First-principles data

At the DFT (r2SCAN) level, a (321) slab of BiCu3Ni4O12 [Im-3] shows a surface energy of 1.32 J/m2.